Simulation summary

With ωB97M-V/SMD//B3LYP-D4, we obtain for the cleavage of the Ge–O bond by HF in water for the GeF₃-OGe(OH)₃ cluster model of GeO₂ (microsolvated by 3 extra waters, 1 mol/L etchant, associative route) (remark: this method missed its lab check; in ωB97M-V/SMD it lies below a neighboring minimum, so is no barrier from that side) a Gibbs energy of the third transition state relative to the separated reactants (H transfer, 25 °C) of -52.5 kJ/mol and a Gibbs energy of the fourth transition state relative to the separated reactants (H transfer, 25 °C) of -46.0 kJ/mol.

Calculations on the aqueous cleavage of the Si-N bond of SiH2(NH2)-NHSiH3 (a cluster model of hydrogen-rich nitride or polysilazane) by H3PO4 (3 further explicit waters, etchant at 1 mol/L, associative path) with r2SCAN-D4/SMD//B3LYP-D4 (remark: this method missed its lab check; no saddle was found, so a constrained structure stands in for it) yield a Gibbs energy of the third transition state relative to the separated reactants (Si-N breaks, 25 °C) of -13.4 kJ/mol.

Calculations on HF attack on Ge(OH)₃-Cl with Ge–Cl cleavage in water (microsolvated by 3 extra waters, 1 mol/L etchant, associative route) with LC-ωPBE-D3(BJ)/SMD//B3LYP-D4 (remark: this method missed its lab check; in ωB97M-V/SMD it lies below a neighboring minimum, so is no barrier from that side) yield a Gibbs energy of the third transition state relative to the separated reactants (Ge-Cl breaks and H transfer, 25 °C) of 20.1 kJ/mol.

With ωB97M-V/SMD//B3LYP-D4, we obtain for H₃O⁺-assisted Si–O bond cleavage by HF in the low-k organosilicate cluster model Si(CH₃)(OH)₂-OSiH₃ in aqueous solution (1 M pre-complexed etchant, +3 explicit H2O, associative route) (remark: this method missed its lab check; in ωB97M-V/SMD it lies below a neighboring minimum, so is no barrier from that side) a Gibbs energy of the third transition state relative to the separated reactants (Si-O breaks and H transfer, 25 °C) of 38.1 kJ/mol.

Calculations on the aqueous cleavage of the Si-O bond of Si(OSiH3)F2-OSiH3 (a cluster model of SiO2) by HF (4 further explicit waters, etchant at 1 mol/L, associative path) with LC-ωPBE-D3(BJ)/SMD//B3LYP-D4 (remark: this method missed its lab check; in ωB97M-V/SMD it lies below a neighboring minimum, so is no barrier from that side) yield a Gibbs energy of the third transition state relative to the separated reactants (H transfer, 25 °C) of 39.5 kJ/mol.

With PBE0-D3(BJ)/SMD//B3LYP-D4, we obtain for HCl-induced Hf–O bond scission in Hf(OH)₃-OSi(OH)₃ (a cluster representing hafnium silicate) in water (explicit solvation by 3 extra waters, 1 molar etchant in preassociated form, bond from metal to entering group formed first) (remark: this method missed its lab check; no saddle was found, so a constrained structure stands in for it; includes the metal's uptake of water; the metal may hold too few waters; forms with a further bridge, which can be much lower, were left out) a Gibbs energy of the third transition state relative to the separated reactants (Hf-O breaks, 25 °C) of -11.2 kJ/mol.

With ωB97M-V/C-PCM//B3LYP-D4, we obtain for H₃O⁺-mediated Si–C bond hydrolysis in Si(OSiH₃)₂(OH)–CH₃ (low-k SiCOH cluster model) in aqueous solution (microsolvated by 3 additional H2O, c(etchant) = 1 mol/L, dissociative path) (remark: this method missed its lab check; no saddle was found, so a constrained structure stands in for it; in ωB97M-V/SMD it lies below a neighboring minimum, so is no barrier from that side; probably too high, as the hydronium must stay beside the bond) a Gibbs energy of the third transition state relative to the separated reactants (Si-O forms, Si-C breaks and H transfer, 25 °C) of 177.5 kJ/mol.

Calculations on the acid-hydrolytic rupture of the Si–N linkage of SiF₃-NHSiH₃ (a molecular model of silicon nitride) by H₃O⁺ in aqueous media (microsolvated by 3 extra waters, 1 mol/L etchant, associative route) with r2SCAN-D4/SMD//B3LYP-D4 (remark: this method missed its lab check; no saddle was found, so a constrained structure stands in for it; probably too high, as the hydronium must stay beside the bond) yield a Gibbs energy of the third transition state relative to the separated reactants (Si-N breaks, 25 °C) of 21.9 kJ/mol.

With PBE0-D3(BJ)/SMD//B3LYP-D4, we obtain for Ge–O bond cleavage in GeF₃-OSiH₃ (a cluster model of SiGe oxide) by HF and H₃O⁺ in aqueous solution (1 M pre-complexed etchant, +3 explicit H2O, associative route) (remark: this method missed its lab check; in ωB97M-V/SMD it lies below a neighboring minimum, so is no barrier from that side) a Gibbs energy of the third transition state relative to the separated reactants (H transfer, 25 °C) of -13.9 kJ/mol.

Calculations on the Si-N cleavage reaction in silicon nitride wet etching by aqueous OH⁻ (model cluster SiH(OH)₂-NHSiH₃) (microsolvated by 3 extra waters, 1 mol/L etchant, associative route) with ωB97M-V/SMD//B3LYP-D4 (remark: this method missed its lab check; in ωB97M-V/SMD it lies below a neighboring minimum, so is no barrier from that side) yield a Gibbs energy of the third transition state relative to the separated reactants (Si-N breaks, 25 °C) of 32.3 kJ/mol.

With LC-ωPBE-D3(BJ)/SMD//B3LYP-D4, we obtain for the cleavage of the Si–O bond by HF in water for the Si(OSiH₃)(OH)₂-OSiH₃ cluster model of SiO₂ (microsolvated by 6 extra waters, 1 mol/L etchant, associative route) (remark: this method missed its lab check; in ωB97M-V/SMD it lies below a neighboring minimum, so is no barrier from that side) a Gibbs energy of the third transition state relative to the separated reactants (Si-O breaks, 25 °C) of 48.3 kJ/mol.

Calculations on the aqueous cleavage of the Si-Si bond of Si(SiH3)2(OH)-SiH3 (a cluster model of silicon) by F⁻ (1 further explicit water, etchant at 1 mol/L, associative path) with PBE0-D3(BJ)/SMD//B3LYP-D4 (remark: this method missed its lab check; in ωB97M-V/SMD it lies below a neighboring minimum, so is no barrier from that side; with so few waters the separated reactants lie too high, so the etchant seems too reactive) yield a Gibbs energy of the third transition state relative to the separated reactants (H transfer, 25 °C) of 16.7 kJ/mol.

Calculations on the aqueous cleavage of the Ge-Si bond of GeHF2-SiH3 (a cluster model of SiGe) by OH⁻ (3 further explicit waters, etchant at 1 mol/L, associative path) with r2SCAN-D4/SMD//B3LYP-D4 (remark: this method missed its lab check; in ωB97M-V/SMD it lies below a neighboring minimum, so is no barrier from that side) yield a Gibbs energy of the third transition state relative to the separated reactants (H transfer, 25 °C) of 66.2 kJ/mol.

Calculations on cleavage by F⁻ in water of the Si–N bond of a corner SiF-NH unit in the silicon nitride cage cluster Si₄(NH)₆ with its remaining corners capped by H (microsolvated by 3 extra waters, 1 mol/L etchant, associative route) with ωB97M-V/C-PCM//B3LYP-D4 (remark: this method missed its lab check; in ωB97M-V/SMD it lies below a neighboring minimum, so is no barrier from that side) yield a Gibbs energy of the third transition state relative to the separated reactants (Si-N breaks, 25 °C) of 41.8 kJ/mol.

Calculations on the Si-N cleavage reaction in silicon nitride wet etching by aqueous H₂PO₄⁻ (model cluster Si(NH₂)₂(OH)-NHSiH₃) (microsolvated by 3 extra waters, 1 mol/L etchant, associative route) with ωB97M-V/C-PCM//B3LYP-D4 (remark: this method missed its lab check; the vibrations don't confirm a saddle) yield a Gibbs energy of the third transition state relative to the separated reactants (Si-N breaks, 25 °C) of 12.8 kJ/mol.

Calculations on the silicon nitride wet-etch step in which water, aided by H₃PO₄, cleaves the Si-N bond of the model cluster Si(OH)₂F-NHSiH₃ in aqueous solution (microsolvated by 3 extra waters, 1 mol/L etchant, associative route) with r2SCAN-D4/SMD//B3LYP-D4 (remark: this method missed its lab check; in ωB97M-V/SMD it lies below a neighboring minimum, so is no barrier from that side) yield a Gibbs energy of the third transition state relative to the separated reactants (H transfer, 25 °C) of 23.2 kJ/mol.

Calculations on the aqueous cleavage of the Si-N bond of Si(OH)2-NH in the ring Si(OH)2NH(SiH2NH)3 (a cluster model of silicon nitride) by F⁻ (microsolvated by 3 extra waters, 1 mol/L etchant, associative route) with r2SCAN-D4/SMD//B3LYP-D4 (remark: this method missed its lab check) yield a Gibbs energy of the third transition state relative to the separated reactants (Si-N breaks and H transfer, 25 °C) of 58.3 kJ/mol and a Gibbs energy of the product complex relative to the separated reactants (25 °C) of -6.5 kJ/mol.

With ωB97M-V/C-PCM//B3LYP-D4, we obtain for the cleavage of the Ga–P bond by HCl in water for the GaCl₂(H₂O)-PH₂ cluster model of GaP (explicit solvation by 3 extra waters, 1 molar etchant in preassociated form, bond from metal to entering group formed first) (remark: this method missed its lab check; in ωB97M-V/SMD it lies below a neighboring minimum, so is no barrier from that side; includes the metal's uptake of water; the metal may hold too few waters) a Gibbs energy of the third transition state relative to the separated reactants (Ga-P breaks, 25 °C) of -33.9 kJ/mol.

Calculations on the cleavage of the W–O bond by HCl in water for the WO₂(OH)-OWO₂OH cluster model of WO₃ (explicit solvation by 3 extra waters, 1 molar etchant in preassociated form, bond from metal to entering group formed first) with PBE0-D3(BJ)/SMD//B3LYP-D4 (remark: this method missed its lab check; no saddle was found, so a constrained structure stands in for it; in ωB97M-V/SMD it lies below a neighboring minimum, so is no barrier from that side; includes the metal's uptake of water; the metal may hold too few waters; forms with a further bridge, which can be much lower, were left out) yield a Gibbs energy of the third transition state relative to the separated reactants (W-O breaks, 25 °C) of 15.2 kJ/mol.

Calculations on the HF/H₃O⁺ pathway for Si–O cleavage of the SiO_xN_y model cluster Si(OSiH₃)₂(NH₂)-OSiH₃ in water (1 M pre-complexed etchant, +3 explicit H2O, associative route) with r2SCAN-D4/SMD//B3LYP-D4 (remark: this method missed its lab check; in ωB97M-V/SMD it lies below a neighboring minimum, so is no barrier from that side) yield a Gibbs energy of the third transition state relative to the separated reactants (H transfer, 25 °C) of -22.1 kJ/mol.

Calculations on the aqueous etch step in which H2O breaks the Si-O bond of SiH₂(OSiH₃)-OSiH₃ (a cluster representing HSQ) (3 additional explicit water molecules, pure water, associative mechanism) with r2SCAN-D4/SMD//B3LYP-D4 (remark: this method missed its lab check; in ωB97M-V/SMD it lies below a neighboring minimum, so is no barrier from that side) yield a Gibbs energy of the third transition state relative to the separated reactants (Si-O breaks and H transfer, 25 °C) of 56.6 kJ/mol.

Calculations on Zr–O bond cleavage in ZrF₃-OZr(OH)₃ (a cluster model of ZrO₂) by H₂O₂ in aqueous solution with the reagent's O–O bond left intact (explicit solvation by 3 further H2O, 1 mol dm⁻³ etchant, mechanism in which the metal first coordinates the new ligand) with ωB97M-V/C-PCM//B3LYP-D4 (remark: this method missed its lab check; in ωB97M-V/SMD it lies below a neighboring minimum, so is no barrier from that side; includes the metal's uptake of water; the metal may hold too few waters; forms with a further bridge, which can be much lower, were left out) yield a Gibbs energy of the third transition state relative to the separated reactants (Zr-O forms and H transfer, 25 °C) of -131.8 kJ/mol.

Calculations on the cleavage of the Ga–As bond by H₃PO₄ in water for the Ga(OH)₂(H₂O)-AsH₂ cluster model of GaAs (1 further explicit water, etchant at 1 mol/L, a path on which the metal first binds the new group) with r2SCAN-D4/SMD//B3LYP-D4 (remark: this method missed its lab check; in ωB97M-V/SMD it lies below a neighboring minimum, so is no barrier from that side; includes the metal's uptake of water; the metal may hold too few waters) yield a Gibbs energy of the third transition state relative to the separated reactants (Ga-As breaks, 25 °C) of -21.2 kJ/mol.

Calculations on the aqueous cleavage of the Si-N bond of Si(NH2)2F-NHSiH3 (a cluster model of silicon nitride) by OH⁻ with N(CH3)4⁺ (3 further explicit waters, etchant at 1 mol/L, its parts already together, associative path) with LC-ωPBE-D3(BJ)/SMD//B3LYP-D4 (remark: this method missed its lab check; in ωB97M-V/SMD it lies below a neighboring minimum, so is no barrier from that side) yield a Gibbs energy of the third transition state relative to the separated reactants (Si-N breaks, 25 °C) of 25.0 kJ/mol.